Computed values

formula, space group, method, result
La4InGa, No. 12, r2SCAN, shear modulus μ 22.6 GPa; modulus of elasticity in tension 56.5 GPa; Poisson ratio (ν) 0.25; density ρ 6.64 g/cm3; hydrostatic bulk modulus 36.0 GPa; elastic anisotropy index Aᵁ 0.54
SrZnAl, No. 187, r2SCAN, density of states at the Fermi level 0.59 per eV per atom
HfTe2, No. 186, r2SCAN+rVV10, elastic stiffness constant C11 79.4 GPa; elastic stiffness constant C12 15.8 GPa; elastic stiffness constant C13 9.2 GPa; elastic stiffness constant C33 34.2 GPa; elastic stiffness constant C44 8.1 GPa
MgB12, No. 225, r2SCAN, mean atoms-in-molecules (AIM) charge on Mg 1.74 e; mean atoms-in-molecules (AIM) charge on B -0.15 e
Sr7CaMn5Ti3O24, No. 8, r2SCAN+U, electron mass parallel to the a-axis 0.29 mₑ; effective mass of electrons along the crystallographic b axis 0.31 mₑ
Ba2LaAlS5, No. 36, HSE06, theoretical energy gap 2.97 eV
LaPd4Cu2, No. 139, r2SCAN, "ħω_p (intraband, unscreened) 3.90 eV; lowest bare plasma energy over all polarisations 3.72 eV; quasi-static Q_LSPR (−ε1/ε2) at 633 nm 0.02; solar absorptance of an opaque sample 43 %; visible transmittance T_vis at a film thickness of 10 nm 26 %; width of the energy range where the principal components of Re ε differ in sign 0.00 eV"
Ba2PtSb2, No. 12, r2SCAN+rVV10, real part of the dielectric constant at a wavelength of 633 nm 4.5; imaginary part of the dielectric constant at a wavelength of 633 nm 12
Pd3Ag4Bi, No. 139, r2SCAN, elastic stiffness constant C11 136 GPa; elastic stiffness constant C12 108 GPa; elastic stiffness constant C13 97.9 GPa; elastic stiffness constant C33 131 GPa; elastic stiffness constant C44 32.2 GPa; elastic stiffness constant C66 39.3 GPa
La2Pd2Zn15, No. 166, r2SCAN, Im ε_inter at ħω = 0.5 eV 126; Im ε_inter at ħω = 0.75 eV 84; Im ε_inter at ħω = 1 eV 57; Im ε_inter at ħω = 1.25 eV 35; Im ε_inter at ħω = 1.5 eV 27; Im ε_inter at ħω = 2 eV 21
Ac2CuO4, No. 139, r2SCAN+U, magnitude of ms(Cu) with SOC 0.60 μB
Ag2HfS3, No. 64, r2SCAN, elastic stiffness constant C11 117 GPa; elastic stiffness constant C12 61.6 GPa; elastic stiffness constant C13 46.0 GPa; elastic stiffness constant C22 134 GPa; elastic stiffness constant C23 65.2 GPa; elastic stiffness constant C33 107 GPa
RhPdPt2, No. 123, r2SCAN, elastic stiffness constant C11 392 GPa; elastic stiffness constant C12 131 GPa; elastic stiffness constant C13 185 GPa; elastic stiffness constant C33 307 GPa; elastic stiffness constant C44 106 GPa; elastic stiffness constant C66 57.2 GPa
ScRhGe, No. 129, r2SCAN, Im ε_inter at ħω = 3 eV 12; Im ε_inter at ħω = 5 eV 9.0
SrHfTe3, No. 12, r2SCAN shifted to the HSE06 gap + SOC, refractive index at 589 nm normal to the ab plane 3.16; index of refraction for b-polarized light (589 nm) 4.11; real part of the refractive index for E ∥ a at 589 nm 4.30
HoMn2, No. 194, r2SCAN, Bader volume averaged over Ho sites 18.2 Å3; Bader volume averaged over Mn sites 20.4 Å3
RhPd2Al2, Cmmm, r2SCAN, "Rh 4d orbital occupancy per atom 8.5; rhodium 4d band centre (filled states only, Fermi level at zero) -3.34 eV; Pd 4d orbital occupancy per atom 9.4; palladium 4d band centre (filled states only, Fermi level at zero) -3.33 eV; Al 3p orbital occupancy per atom 2.1; aluminum 3p band centre (filled states only, Fermi level at zero) -4.44 eV"
NdTmS3, No. 11, r2SCAN, electron effective mass 0.45 mₑ
Ti5Bi2, No. 12, r2SCAN, shear modulus μ 58.9 GPa; modulus of elasticity in tension 149 GPa; Poisson ratio (ν) 0.27; density ρ 8.19 g/cm3; hydrostatic bulk modulus 106 GPa; elastic anisotropy index Aᵁ 0.42
C14H18N3OP, No. 36, r2SCAN+rVV10, volume 8.9 Å³/atom
K2NiVS4, No. 70, r2SCAN+rVV10, average spin moment per Ni atom including induced moments 1 μB
PrRh3C, Pm-3m, r2SCAN, spectral position of the reflectivity minimum 670 nm; R_min at the reflectivity dip 49 %
TiNbRh2, P4/mmm, r2SCAN, σ_abs/V for a small spherical nanoparticle in water at λ = 400–700 nm 10 μm²/μm³; σ_abs/V for a small spherical nanoparticle in water at λ = 700–1350 nm 3.3 μm²/μm³
RbLu(NH2)4, No. 15, r2SCAN, volume 11.3 Å³/atom
KAgPuCl5, No. 15, r2SCAN+U, Pu magnetic moment 4.72 μB
Li3GdI2Br4, C2, r2SCAN+rVV10, magnetization M 0.70 Bohr magnetons per atom
La2GaGe6, No. 12, r2SCAN, Bader volume averaged over La sites 22.7 Å3; Bader volume averaged over Ga sites 17.1 Å3; Bader volume averaged over Ge sites 22.8 Å3
Ta5Mo4Ni, No. 123, r2SCAN, 5d-projected local density of states at the Fermi level per eV per tantalum atom 0.51; 4d-projected local density of states at the Fermi level per eV per molybdenum atom 0.63; 3d-projected local density of states at the Fermi level per eV per nickel atom 0.53
CrTiAsO6, P-31c, r2SCAN+U shifted to the HSE06 gap, long-wavelength refractive index 2.21; ion-clamped dielectric constant 4.88; 589 nm refractive index 2.28; long-wavelength birefringence 0.107; birefringence at 589 nm 0.111; Abbe coefficient 22
FeCoP, No. 189, r2SCAN, lightness (L*) 78; CIELAB a* 4; b* (CIELAB color) 3; CIELAB chroma C* 5
Sr3Pt4Al4, No. 63, r2SCAN, closest Pt–Al contact distance 2.47 angstrom; closest Sr–Pt contact distance 3.19 angstrom
C16H16O6, No. 2, r2SCAN+rVV10, energy separation between the two highest valence bands 1.14 eV